| compound | symmetry | system | theory | remark | result |
|---|---|---|---|---|---|
| Ge-Si hydrolysis step in acidic wet etching of SiGe (modeled by the GeH(OH)2-SiH3 cluster) with aqueous H3O⁺ | - | with 3 extra water molecules treated explicitly, 1 mol L⁻¹ etchant, via a dissociative pathway | ωB97M-V/C-PCM//B3LYP-D4 | this method missed its lab check; no saddle was found, so a constrained structure stands in for it; probably too high, as the hydronium must stay beside the bond | Gibbs free energy change ΔG on going from the separated reactants to the second TS (Ge–O bond formation) at 25 °C 141.6 kJ mol⁻¹ |
| monoclinic HfO2 | P21/c | La on Hf's site next to Zr on Hf's site, charge 0, spin 1/2, about C1 symmetry, nucleus: La with 7 O at 2.24 to 2.44 Å, part of the defect, 2.36 Å from the atom with the most spin | PBEsol on HSE06 geometries | the isotropic part lacks core polarization | ¹³⁹La isotropic hyperfine coupling constant 97.9 MHz; axial component T of the ¹³⁹La A-tensor (A∥ = a_iso + 2T) 47.9 MHz |
| alpha-quartz SiO2 | P3221, trigonal | complex formed by a vacant Si site and an interstitial H atom, spin-polarized, total moment 1 μB at charge state -2 and 0 μB at charge state -3, not the lowest-energy structure but a metastable one at charge state -3 | HISS | one charge is never the lowest (negative U); an unsure charge correction; other motions may carry the capture; the carrier changes its orbital on the way; one vibration describes it poorly; such barriers missed their lab check, and real ones can be far lower | Marcus hole-capture barrier, q = -3 1.88 eV |
| In-Ga-Zn oxide (amorphous, 3:2:1 metal atomic ratio) | - | O atom (neighbours In at 2.11 Å (which has 6 O), In at 2.16 Å (6 O), Zn at 2.27 Å (5 O), In at 2.32 Å (6 O)), quenched, defect-free, sample ID 3, 1 eV broadening applied, energy calibrant: measured ZnO peak | r²SCAN with half a core hole | not checked against measurements; a learned potential made the glass | oxygen K-edge photoabsorption cross section at peak 1 of 3 1.23 Mb; O K-edge XAS intensity at the top of peak 2 of 3 (as a cross section) 0.92 Mb; O K-edge XANES intensity at the top of peak 3 of 3 (as a cross section) 0.32 Mb |
| a-InGaZnO4 at a low density of 5.24 g/cm³ | - | O atom (of a hydroxyl; neighbours Zn at 1.97 Å (which has 4 O), In at 2.12 Å (4 O), In at 2.49 Å (6 O); H at 0.975 Å; 0.97 Å from the defect) at interstitial H (charge +1; as a hydroxyl; nearest metals Zn at 2.4 Å, In at 2.6 Å, In at 2.9 Å, In at 3.1 Å and Ga at 3.2 Å), broadening = 1 eV, energy calibrated to expt. ZnO peak | LAK with a full core hole on r²SCAN geometries | not checked against measurements; a learned potential made the glass | oxygen K-edge photoabsorption cross section at peak 1 of 2 1.31 Mb; O K-edge XAS intensity at the top of peak 2 of 2 (as a cross section) 0.58 Mb |
| monoclinic ZrO2 | P21/c, monoclinic | complex formed by a Nb-on-Zr substitution and a Sr-on-Zr substitution, lowest formation energy configuration for each q | DD-r²SCAN | not checked against measurements | relaxation volume at charge -2, Fermi level at the top of the valence band 11.6 Å^3; relaxation volume for q = -2, E_F at the CBM 11.0 Å^3 |
| w-AlN | - | Sb-on-N substitution, spin-polarized, total moment 0 μB at charge state +4 and 1 μB at charge state +3, not the lowest-energy structure but a metastable one at charge state +3 | HISS + one-dimensional multiphonon theory with HSE06 coupling | one charge is never the lowest (negative U); the spin is unsure; a lower electronic state was found; an unsure charge correction; the repulsion is overstated; depends on where the coupling is taken; such values missed their lab check badly, and real capture can be far faster | σ_p(T = 300 K) for direct multiphonon capture of a hole at a defect of charge +3 4.7e-22 cm² |
| reaction HCOOH* → HCOO* + H* on Ru(0001) precovered with 2.9 TMM per nm² | - | 1.02 nm² cell, tmm: trimethylenemethane | harmonic transition-state theory on r²SCAN+rVV10//rev-vdW-DF2 | the same calculation in rev-vdW-DF2 missed its lab check on clean surfaces' barriers; the barrier may be too high, as the path starts above the reactants' lowest state | lg(k_fwd/s⁻¹) at 200 °C 8.8; lg(k_fwd/s⁻¹) at 300 °C 9.6; lg(k_fwd/s⁻¹) at 400 °C 10.2; log10 k_b (s⁻¹ per site, unit coverages) at 300 °C 0.4 |
| zinc-blende GaP | F-43m, cubic | Sb-on-Ga substitution, total spin moment of 1 μB in the +1 charge state and 0 μB in the 0 charge state | HSE | such barriers missed their lab check, and real ones can be far lower | classical hole capture barrier at charge 0 from the configuration coordinate diagram 1.29 eV; Marcus hole-capture barrier, q = 0 1.08 eV |
| BSG oxide with a 4:15 B-to-Si atomic ratio (simulation cell Si30B8O72) | - | reaction B-O + HCl → B-Cl + H-O of one molecule with one B-O bond, attack on B in one BO3 unit, breaking a representative 1.36 Å bond to the O that bridges 1 B and 1 Si at 143° | PBE0-D3(BJ) on r²SCAN+rVV10 geometries | not checked against measurements; the glass is a bond-switching model | relative energy ΔE of the reactant complex (free gas + empty glass = 0) -0.01 eV |
| polar o-Hf0.5Zr0.5O2 co-doped on the cation sublattice with Y (12.5%) and W (6.25%) | - | zero stress, one Hf13Zr13Y4W2O64 SQS supercell, coherent switching, oxygen moving across the cation planes, Pbcm pathway | GGA-PBEsol | not checked against measurements | ferroelectric switching barrier 162.5 meV per formula unit; ΔE between final and initial polarization states, E_final − E_initial, with dopants kept on their original sites 3.0 meV per formula unit; half of the polarisation reversal 2P_s along the c-axis 70.4 μC cm⁻² |
| 4H-SiC | - | complex formed by a P-on-C substitution and an interstitial O atom, 4H polytype, charge 0, spin 1/2, on the quasi-cubic site of C, about C1 symmetry, nucleus: Si with 4 C at 1.91 to 1.93 Å, 3.18 Å from the atom with the most spin | HSE | this charge is never the stable one; probably depends on the cell's size; sensitive to the k-mesh | ∫(ρ↑ − ρ↓) dV over the atom's Voronoi cell 0.010 electrons; s contribution to the site's PAW-sphere spin magnetisation 0.005 electrons; p-orbital spin population in the atom's PAW sphere 0.001 electrons; N_d↑ − N_d↓ in the atom's PAW sphere 0.001 electrons |